formula & space group & case & method & remark & result \\
\hline
BaGaLaO4 & P212121 & mobile holes (h⁺) & r²SCAN + SOC & - & S at carrier concentration 1e+18 cm⁻³ and T = 600 K 778 μV/K; S at carrier concentration 1e+19 cm⁻³ and T = 600 K 580 μV/K; S at carrier concentration 1e+20 cm⁻³ and T = 600 K 383 μV/K; S at carrier concentration 1e+21 cm⁻³ and T = 600 K 194 μV/K \\
AuGaSe2 & P42/m & holes & r²SCAN + SOC & - & S at carrier concentration 1e+18 cm⁻³ and T = 600 K 619 μV/K; S at carrier concentration 1e+19 cm⁻³ and T = 600 K 421 μV/K; S at carrier concentration 1e+20 cm⁻³ and T = 600 K 231 μV/K; S at carrier concentration 1e+21 cm⁻³ and T = 600 K 84 μV/K \\
Hf3O8Sn & P2 & mobile holes (h⁺) & HSE06 + SOC & - & S at carrier concentration 1e+18 cm⁻³ and T = 600 K 840 μV/K; S at carrier concentration 1e+19 cm⁻³ and T = 600 K 642 μV/K; S at carrier concentration 1e+20 cm⁻³ and T = 600 K 444 μV/K; S at carrier concentration 1e+21 cm⁻³ and T = 600 K 250 μV/K \\
PdTeI2 & P-1 & holes & HSE06 + SOC & - & S at carrier concentration 1e+18 cm⁻³ and T = 600 K 244 μV/K; S at carrier concentration 1e+19 cm⁻³ and T = 600 K 399 μV/K; S at carrier concentration 1e+20 cm⁻³ and T = 600 K 227 μV/K; S at carrier concentration 1e+21 cm⁻³ and T = 600 K 98 μV/K \\
MgO6SnTe & P321 & mobile holes (h⁺) & r²SCAN + SOC & The holes are so heavy that they may hop rather than move in bands, which the calculation assumes & S at carrier concentration 1e+18 cm⁻³ and T = 600 K 848 μV/K; S at carrier concentration 1e+19 cm⁻³ and T = 600 K 649 μV/K; S at carrier concentration 1e+20 cm⁻³ and T = 600 K 450 μV/K; S at carrier concentration 1e+21 cm⁻³ and T = 600 K 250 μV/K \\
cubic double perovskite AlNbO6Sr2 & - & negative charge carriers (e⁻) & HSE06 + SOC & - & S at carrier concentration 1e+18 cm⁻³ and T = 600 K -728 μV/K; S at carrier concentration 1e+19 cm⁻³ and T = 600 K -530 μV/K; S at carrier concentration 1e+20 cm⁻³ and T = 600 K -335 μV/K; S at carrier concentration 1e+21 cm⁻³ and T = 600 K -162 μV/K \\
CuScTe2 & C2/m & negative charge carriers (e⁻) & HSE06 + SOC & - & S at carrier concentration 1e+18 cm⁻³ and T = 600 K -312 μV/K; S at carrier concentration 1e+19 cm⁻³ and T = 600 K -457 μV/K; S at carrier concentration 1e+20 cm⁻³ and T = 600 K -273 μV/K; S at carrier concentration 1e+21 cm⁻³ and T = 600 K -117 μV/K \\
CuGaOS & P21/c & negative charge carriers (e⁻) & r²SCAN + SOC & The undoped crystal's own electrons and holes change the coefficient by 10 μV/K or more up to 10¹⁸ per cm³ at 600 K and up to 10¹⁹ at 900 K, and the second set's often at heavier doping and lower temperature too. Those values hang on the gap, and on giving electrons and holes the same relaxation time. r2SCAN usually makes a gap too narrow. HSE06 gives these bands a gap of 1.33 eV & S at carrier concentration 1e+18 cm⁻³ and T = 600 K -288 μV/K; S at carrier concentration 1e+19 cm⁻³ and T = 600 K -186 μV/K; S at carrier concentration 1e+20 cm⁻³ and T = 600 K -65 μV/K \\
CdInSbSe & R3m & electrons & HSE06 + SOC & - & S at carrier concentration 1e+18 cm⁻³ and T = 600 K -167 μV/K; S at carrier concentration 1e+19 cm⁻³ and T = 600 K -106 μV/K \\
Be3F9RbZn & P-6c2 & mobile holes (h⁺) & HSE06 + SOC & The holes are so heavy that they may hop rather than move in bands, which the calculation assumes & S at carrier concentration 1e+18 cm⁻³ and T = 600 K 838 μV/K; S at carrier concentration 1e+19 cm⁻³ and T = 600 K 640 μV/K; S at carrier concentration 1e+20 cm⁻³ and T = 600 K 441 μV/K; S at carrier concentration 1e+21 cm⁻³ and T = 600 K 240 μV/K \\
Hg4SeTe3 & Pmn21 & negative charge carriers (e⁻) & HSE06 + SOC & - & S at carrier concentration 1e+18 cm⁻³ and T = 600 K -82 μV/K; S at carrier concentration 1e+19 cm⁻³ and T = 600 K -83 μV/K \\
Ag2CrO4 & Fd-3m & holes & HSE06 + SOC & - & S at carrier concentration 1e+18 cm⁻³ and T = 600 K 730 μV/K; S at carrier concentration 1e+19 cm⁻³ and T = 600 K 533 μV/K; S at carrier concentration 1e+20 cm⁻³ and T = 600 K 340 μV/K; S at carrier concentration 1e+21 cm⁻³ and T = 600 K 173 μV/K \\
OSb2Sr2Zn2 & P63/mmc & mobile holes (h⁺) & r²SCAN + SOC & The undoped crystal's own electrons and holes change the coefficient by 10 μV/K or more up to 10¹⁸ per cm³ at 900 K, and the second set's often at heavier doping and lower temperature too. Those values hang on the gap, and on giving electrons and holes the same relaxation time. r2SCAN usually makes a gap too narrow. HSE06 gives these bands a gap of 0.94 eV & S at carrier concentration 1e+18 cm⁻³ and T = 600 K 413 μV/K; S at carrier concentration 1e+19 cm⁻³ and T = 600 K 227 μV/K; S at carrier concentration 1e+20 cm⁻³ and T = 600 K 95 μV/K \\
pyrite-type RuS2 & Pa-3 & electrons & r²SCAN + SOC & The undoped crystal's own electrons and holes change the coefficient by 10 μV/K or more up to 10¹⁸ per cm³ at 900 K, and the second set's often at heavier doping and lower temperature too. Those values hang on the gap, and on giving electrons and holes the same relaxation time. r2SCAN usually makes a gap too narrow. HSE06 gives these bands a gap of 1.72 eV & S at carrier concentration 1e+18 cm⁻³ and T = 600 K -457 μV/K; S at carrier concentration 1e+19 cm⁻³ and T = 600 K -264 μV/K; S at carrier concentration 1e+20 cm⁻³ and T = 600 K -100 μV/K \\
CuScSe3Sr & P21/m & mobile holes (h⁺) & HSE06 + SOC & - & S at carrier concentration 1e+18 cm⁻³ and T = 600 K 619 μV/K; S at carrier concentration 1e+19 cm⁻³ and T = 600 K 421 μV/K; S at carrier concentration 1e+20 cm⁻³ and T = 600 K 228 μV/K; S at carrier concentration 1e+21 cm⁻³ and T = 600 K 61 μV/K \\
SbSeTe & C2/m & negative charge carriers (e⁻) & HSE06 + SOC & - & S at carrier concentration 1e+18 cm⁻³ and T = 600 K -76 μV/K; S at carrier concentration 1e+19 cm⁻³ and T = 600 K -217 μV/K; S at carrier concentration 1e+20 cm⁻³ and T = 600 K -137 μV/K; S at carrier concentration 1e+21 cm⁻³ and T = 600 K -64 μV/K \\
Sr2BiGaO6 & I4/m & electrons & r²SCAN + SOC & The undoped crystal's own electrons and holes change the coefficient by 10 μV/K or more up to 10¹⁸ per cm³ at 900 K, and the second set's often at heavier doping and lower temperature too. Those values hang on the gap, and on giving electrons and holes the same relaxation time. r2SCAN usually makes a gap too narrow. HSE06 gives these bands a gap of 1.80 eV & S at carrier concentration 1e+18 cm⁻³ and T = 600 K -447 μV/K; S at carrier concentration 1e+19 cm⁻³ and T = 600 K -254 μV/K; S at carrier concentration 1e+20 cm⁻³ and T = 600 K -96 μV/K \\
MgPdF6 & R-3 & holes & HSE06 + SOC & The holes are so heavy that they may hop rather than move in bands, which the calculation assumes & S at carrier concentration 1e+18 cm⁻³ and T = 600 K 840 μV/K; S at carrier concentration 1e+19 cm⁻³ and T = 600 K 641 μV/K; S at carrier concentration 1e+20 cm⁻³ and T = 600 K 443 μV/K; S at carrier concentration 1e+21 cm⁻³ and T = 600 K 245 μV/K \\
Ba2S5W & I4mm & negative charge carriers (e⁻) & r²SCAN + SOC & The undoped crystal's own electrons and holes change the coefficient by 10 μV/K or more up to 10¹⁸ per cm³ at 600 K and up to 10¹⁹ at 900 K, and the second set's often at heavier doping and lower temperature too. Those values hang on the gap, and on giving electrons and holes the same relaxation time. r2SCAN usually makes a gap too narrow. HSE06 gives these bands a gap of 1.20 eV & S at carrier concentration 1e+18 cm⁻³ and T = 600 K -566 μV/K; S at carrier concentration 1e+19 cm⁻³ and T = 600 K -396 μV/K; S at carrier concentration 1e+20 cm⁻³ and T = 600 K -208 μV/K; S at carrier concentration 1e+21 cm⁻³ and T = 600 K -72 μV/K \\
O5Pb2W & C2/m & mobile holes (h⁺) & HSE06 + SOC & - & S at carrier concentration 1e+18 cm⁻³ and T = 600 K 689 μV/K; S at carrier concentration 1e+19 cm⁻³ and T = 600 K 490 μV/K; S at carrier concentration 1e+20 cm⁻³ and T = 600 K 292 μV/K; S at carrier concentration 1e+21 cm⁻³ and T = 600 K 95 μV/K \\
wurtzite-derived N3PZn2 & - & mobile holes (h⁺) & HSE06 + SOC & - & S at carrier concentration 1e+18 cm⁻³ and T = 600 K 702 μV/K; S at carrier concentration 1e+19 cm⁻³ and T = 600 K 505 μV/K; S at carrier concentration 1e+20 cm⁻³ and T = 600 K 314 μV/K; S at carrier concentration 1e+21 cm⁻³ and T = 600 K 158 μV/K \\
As2GaK2Na & Ibam & negative charge carriers (e⁻) & HSE06 + SOC & - & S at carrier concentration 1e+18 cm⁻³ and T = 600 K -411 μV/K; S at carrier concentration 1e+19 cm⁻³ and T = 600 K -242 μV/K; S at carrier concentration 1e+20 cm⁻³ and T = 600 K -171 μV/K; S at carrier concentration 1e+21 cm⁻³ and T = 600 K -108 μV/K \\
NaPd3Si2 & Imm2 & holes & r²SCAN + SOC & The undoped crystal's own electrons and holes change the coefficient by 10 μV/K or more up to 10²¹ per cm³ at 300 K, up to 10²¹ at 600 K and up to 10²¹ at 900 K, and the second set's often at heavier doping and lower temperature too. Those values, of which some even have their sign reversed, hang on the overlap, and on giving electrons and holes the same relaxation time. HSE06 gives these bands no gap & S at carrier concentration 1e+18 cm⁻³ and T = 600 K -14 μV/K; S at carrier concentration 1e+19 cm⁻³ and T = 600 K -14 μV/K; S at carrier concentration 1e+20 cm⁻³ and T = 600 K -14 μV/K; S at carrier concentration 1e+21 cm⁻³ and T = 600 K -15 μV/K \\
La2N2Se & C2/c & negative charge carriers (e⁻) & r²SCAN + SOC & The undoped crystal's own electrons and holes change the coefficient by 10 μV/K or more up to 10¹⁹ per cm³ at 900 K, and the second set's often at heavier doping and lower temperature too. Those values hang on the gap, and on giving electrons and holes the same relaxation time. r2SCAN usually makes a gap too narrow. HSE06 gives these bands a gap of 1.28 eV & S at carrier concentration 1e+18 cm⁻³ and T = 600 K -634 μV/K; S at carrier concentration 1e+19 cm⁻³ and T = 600 K -442 μV/K; S at carrier concentration 1e+20 cm⁻³ and T = 600 K -272 μV/K; S at carrier concentration 1e+21 cm⁻³ and T = 600 K -137 μV/K \\
Cl4SrZn & I41/a & negative charge carriers (e⁻) & HSE06 + SOC & - & S at carrier concentration 1e+18 cm⁻³ and T = 600 K -475 μV/K; S at carrier concentration 1e+19 cm⁻³ and T = 600 K -281 μV/K; S at carrier concentration 1e+20 cm⁻³ and T = 600 K -130 μV/K; S at carrier concentration 1e+21 cm⁻³ and T = 600 K -83 μV/K \\
Na3SnSi3O9F & C2/m & electrons & r²SCAN + SOC & - & S at carrier concentration 1e+18 cm⁻³ and T = 600 K -501 μV/K; S at carrier concentration 1e+19 cm⁻³ and T = 600 K -305 μV/K; S at carrier concentration 1e+20 cm⁻³ and T = 600 K -130 μV/K \\
La3MoN5 & I4/mcm & negative charge carriers (e⁻) & r²SCAN + SOC & The undoped crystal's own electrons and holes change the coefficient by 10 μV/K or more up to 10¹⁹ per cm³ at 900 K, and the second set's often at heavier doping and lower temperature too. Those values hang on the gap, and on giving electrons and holes the same relaxation time. r2SCAN usually makes a gap too narrow. HSE06 gives these bands a gap of 1.48 eV & S at carrier concentration 1e+18 cm⁻³ and T = 600 K -704 μV/K; S at carrier concentration 1e+19 cm⁻³ and T = 600 K -508 μV/K; S at carrier concentration 1e+20 cm⁻³ and T = 600 K -313 μV/K; S at carrier concentration 1e+21 cm⁻³ and T = 600 K -135 μV/K \\
BaGa2Sb2O7 & R32 & holes & r²SCAN + SOC & - & S at carrier concentration 1e+18 cm⁻³ and T = 600 K 760 μV/K; S at carrier concentration 1e+19 cm⁻³ and T = 600 K 562 μV/K; S at carrier concentration 1e+20 cm⁻³ and T = 600 K 368 μV/K; S at carrier concentration 1e+21 cm⁻³ and T = 600 K 193 μV/K \\
S2Te & C2 & mobile holes (h⁺) & HSE06 + SOC & - & S at carrier concentration 1e+18 cm⁻³ and T = 600 K 627 μV/K; S at carrier concentration 1e+19 cm⁻³ and T = 600 K 429 μV/K; S at carrier concentration 1e+20 cm⁻³ and T = 600 K 236 μV/K; S at carrier concentration 1e+21 cm⁻³ and T = 600 K 81 μV/K \\
SnSr2Te3 & Immm & mobile holes (h⁺) & HSE06 + SOC & - & S at carrier concentration 1e+18 cm⁻³ and T = 600 K 679 μV/K; S at carrier concentration 1e+19 cm⁻³ and T = 600 K 481 μV/K; S at carrier concentration 1e+20 cm⁻³ and T = 600 K 282 μV/K; S at carrier concentration 1e+21 cm⁻³ and T = 600 K 74 μV/K \\
HfZrO4 & P-1 & holes & HSE06 + SOC & - & S at carrier concentration 1e+18 cm⁻³ and T = 600 K 749 μV/K; S at carrier concentration 1e+19 cm⁻³ and T = 600 K 551 μV/K; S at carrier concentration 1e+20 cm⁻³ and T = 600 K 353 μV/K; S at carrier concentration 1e+21 cm⁻³ and T = 600 K 157 μV/K \\
MgSeTeZn & R3m & negative charge carriers (e⁻) & r²SCAN + SOC & - & S at carrier concentration 1e+18 cm⁻³ and T = 600 K -357 μV/K; S at carrier concentration 1e+19 cm⁻³ and T = 600 K -178 μV/K; S at carrier concentration 1e+20 cm⁻³ and T = 600 K -107 μV/K \\